Simulation summary

[PBEsol+DMFT] chalcopyrite CuGaTe₂, vanadium incorporated on the Ga sublattice, 1 in 10: largest screened d-shell local moment in the paramagnetic phase = 2.514 Bohr magnetons, largest equal-time local magnetic moment of any d shell = 2.816 Bohr magnetons